monoclinic ordered CoGe₀.₅Si₀.₅ (P2₁/m, no. 11) / MACE-MPA-0 (machine-learned potential) / mean atomic volume 12.4 Å³/atom